Within HSE, a near-interfacial silicon vacancy in a SiO2/Si0.5Ge0.5 heterostructure ((001) orientation, Si0.5Ge0.5 strained in plane to match silicon) (a-SiO2 side, 0.6 Å from interface 1, local coordination 1 Ge + 2 O + 1 Si) (remark: one site in one model; shallow levels aren't counted; its rebonding leaves an atom further out short of a bond) is found to have a stable charge state q at E_F = E_V (Si0.5Ge0.5) of 0.00 e and a charge state with the lowest formation energy for E_F at the CBM of Si0.5Ge0.5 of -2 e.